DFT results

Pt2Cu5Ag in I4/mmm by r²SCAN (remark: doubtful: the cell and its end members may not have kept one structure) -> ΔE_mix vs. Pm-3m PtCu3 and Pm-3m PtAg3 52.17 meV atom⁻¹